1. IrLuH₃ (Cmcm, #63): r2SCAN interband ε_2 at 3 eV 13, interband ε_2 at 5 eV 7.1
2. C12H8Cl2CoN4 (Fdd2): r2SCAN+rVV10 magnitude of the Cl quadrupole coupling constant 14.1 MHz, highest Cl NQR frequency 7.21 MHz
3. EuAsO₂Cl (P2₁/m, #11): r2SCAN europium site moment 6.72 μ_B
4. Tl₃K₂Cl₅ (C2/m, #12): r2SCAN+rVV10 electron effective mass m* 0.93 m_0
5. SnIrZrLi (F4̄3m, #216): r2SCAN atomic volume 16.8 Å3/atom
6. Cr3FePd12 (P4/mmm): r2SCAN log-log slope of magnetic moment versus volume 0.49, inverse volume compressibility 171 GPa
7. In₂Pd₂Sr (P4/nmm, #129): r2SCAN unscreened Drude plasma energy 4.95 eV, minimum principal-axis bare plasma energy ħω_p,min 3.58 eV, first (lowest) plasmon energy 10.41 eV, localised surface plasmon Q factor (−ε_1/ε_2) for 633 nm light 1.3, fraction of incident sunlight absorbed by an opaque specimen 28 %, visible transmittance T_vis at a film thickness of 10 nm 44 %
8. IrNiFeW (I4̄m2, #119): r2SCAN mean Bader atomic volume of tungsten 13.5 Å^3, mean Bader atomic volume of iron 10.2 Å^3, mean Bader atomic volume of nickel 11.0 Å^3, mean Bader atomic volume of iridium 17.5 Å^3
9. CrInSe₃ (Pnma, #62): r2SCAN+rVV10 mean energy of the filled selenium 4p states measured from the valence band edge -2.39 eV
10. PbLiNaSe₂ (C2/m, #12): HSE06 calculated smallest valence-to-conduction band separation at the same k-point 2.20 eV, calculated energy gap including spin-orbit interaction 1.88 eV, calculated spin-orbit-corrected direct band-gap energy 1.98 eV
11. InRhCoSc (F4̄3m, #216): r2SCAN maximum integrated spin magnetization within an atomic sphere 1.37 μ_B
12. Sn₄CuTi (P4/mcc, #124): r2SCAN 3d-projected local density of states at the Fermi level per eV per titanium atom 0.90, 3d-projected local density of states at the Fermi level per eV per copper atom 0.13, 5s-projected local density of states at the Fermi level per eV per tin atom 0.082, 5p-projected local density of states at the Fermi level per eV per tin atom 0.31